Computed values

* Ti2Sn2SSe7 (Cm): HISS calculated band gap Eg 0.00 eV